Computed values

r2SCAN with a full core hole gives an O atom (neighbours Zn at 1.86 Å (which has 3 O), Ga at 1.87 Å (4 O), Ga at 1.91 Å (4 O); 2.46 Å from the defect) at an O vacancy (charge 0; the missing O was bonded to 2 Ga and 2 Zn; nearest metals Ga at 1.4 Å, Zn at 1.6 Å, Zn at 2.3 Å, Ga at 2.4 Å and Zn at 3.5 Å) in amorphous InGaZnO4 (remark: such values missed their lab check; a learned potential made the glass) an E_onset(with defect) − E_onset(without defect) for the same atom's O K-edge absorption of 0.03 eV and an O K-edge XANES centroid shift (same atom, with defect minus without) of 0.02 eV.